Formula, Space group, System, Theory, Remark, Result
trigonal cesium copper sulfide (CsCu3S2), P-3m1, "neutral missing cesium atom, supercell size: 36 atoms, reference: pure elements", DFT (LDA), doubtful: it includes the strain energy of another functional's geometry, E_f 3.49 eV
trigonal zirconium tin selenide (ZrSn2Se6), P-31c, -, hybrid DFT (HSE06), doubtful: it includes the strain energy of another functional's geometry, formation energy per atom -0.69 eV/atom
orthorhombic intermetallic CoNi3Cu2Al6, Amm2, "neutral aluminum antisite on the nickel site (site 1 of 3), 24-site supercell", DFT (r2SCAN), -, electronic density of states near the Fermi level (within about 0.4 eV) 0.260 states/eV per atom; DOS spin polarization near EF -9.13 %; net spin magnetisation per cell 1.496 μ_B; maximum atom-resolved spin moment 0.908 μ_B
NbRh, P2/m, "(001) surface, 4.5 Å film", hybrid DFT (HSE06), -, electronic density of states near the Fermi level (within about 0.2 eV) 0.969 states/eV per atom
cubic intermetallic ZrAg2In(110) slab, Fm-3m, 4.7 Å slab, DFT (LDA), -, electronic density of states near the Fermi level (within about 0.2 eV) 0.820 states/eV per atom
Rh3Pt, P63/mmc, "neutral Pt vacancy, 24-atom cell, Pt-rich", r2SCAN+SOC, doubtful: it includes the strain energy of another functional's geometry, E_f 1.47 eV
monoclinic Al1 As3 Ga5 Sb3, Cm, "tellurium at the arsenic position (site 3 of 3), site fraction 1/9", PBEsol+D3, -, theoretical largest Eg near the Fermi energy 0.244 eV; theoretical energy separation between the highest filled and lowest empty states 0.000 eV
hexagonal gallium aluminum arsenide (GaAl2As3), P63mc, "(10-10) surface plane, 6.9 Å slab", HSEsol, -, theoretical smallest direct gap 2.055 eV
orthorhombic Al1 Ga3 P3 Sb1, Amm2, -, DFT (r2SCAN), -, length of lattice vector a 3.979 Å; cell parameter along the b axis 7.983 Å; lattice constant c 11.28 Å
orthorhombic copper carbodiimide (CuCN2), Cmcm, "(100) surface plane, 7.4 Å slab", MS0, doubtful: it includes the strain energy of another functional's geometry, surface energy per unit area 0.74 J m⁻²
LiCaCl3, R3c, "neutral Li-on-Ca antisite, 40-atom cell, from the pure elements", DFT-PBEsol, -, E_f 4.90 eV
monoclinic As1 Sb5 Y6, C2/m, -, TM, -, electronic density of states near the Fermi level (within about 0.4 eV) 0.160 states/eV per atom
monoclinic calcium lanthanum ruthenium oxide (CaLa2RuO6), P21/c, "silver at the calcium position, site fraction 1/4", DFT (r2SCAN), -, length of lattice vector a 5.675 Å; cell parameter along the b axis 5.943 Å; lattice constant c 9.896 Å; average bond length at the dopant site (6 nearest neighbors) 2.373 Å; lattice volume change on a per-atom basis 0.333 %
orthorhombic intermetallic Fe4PtNi(110) slab, Pmmm, 8.3 Å slab, HSE12s, doubtful: it includes the strain energy of another functional's geometry, surface energy per unit area 1.53 J m⁻²
triclinic La2W2O9, -, "bismuth at the tungsten position (5-fold site), site fraction 1/4", AM05, -, net spin magnetisation per cell 0.999 μ_B; maximum atom-resolved spin moment 0.430 μ_B
rhombohedral calcium copper fluoride (CaCuF6), R-3, "neutral missing calcium atom, supercell size: 32 atoms, reference: pure elements", DFT (LDA), doubtful: it includes the strain energy of another functional's geometry, E_f 13.61 eV
tetragonal intermetallic Ta2MoPd(110) slab, P4/mmm, 4.6 Å slab, HSEsol, -, work function 4.38 eV
trigonal Ag1 Cu1 Ir1 Mg3 Y3, P3, -, optB88-vdW, -, electronic density of states near the Fermi level (within about 0.4 eV) 0.766 states/eV per atom
monoclinic Ge1 O8 Sr1 V2, C2/m, -, PET-OMat-S (machine-learned potential), -, Voigt–Reuss–Hill shear modulus 34.67 GPa; modulus of elasticity (Hill average) 87.36 GPa; VRH Poisson's ratio 0.260; longitudinal acoustic velocity (polycrystalline average) 5.371 km s⁻¹; transverse acoustic velocity vT in polycrystalline form 3.059 km s⁻¹; ΘD (elastic) 414.4 K
rhombohedral indium gallium arsenide (InGa6As7), R3m, "neutral missing arsenic atom (site 6 of 7), supercell size: 42 atoms, reference: pure elements", PET-OMat-S (machine-learned potential), -, E_f 2.76 eV
hexagonal intermetallic MgPtSn(10-10) slab, P-62m, 10.7 Å slab, hybrid DFT (HSE06), doubtful: it includes the strain energy of another functional's geometry, surface energy per unit area 1.20 J m⁻²
ScHfSn, -, "(100) film, about 8 Å thick ({110} on the underlying tetragonal axes)", DFT-PBEsol, -, work function 3.79 eV
Y4Ag4Se3STe4, Cm, -, MACE-MPA-0 (machine-learned potential), -, formation energy per atom -1.11 eV/atom
monoclinic intermetallic La2ZnCd2Ga2, Cm, -, DFT (r2SCAN), -, transverse acoustic velocity vT in polycrystalline form 2.079 km s⁻¹; ΘD (elastic) 240.5 K